Calculated properties

With GGA-PBEsol, we obtain for a neutral C vacancy (next to 2 Nb and 4 Ta) in HfTa4Nb2C7 (space group C2/m) (28-atom cell, from the pure elements) a defect formation energy of 0.5 eV.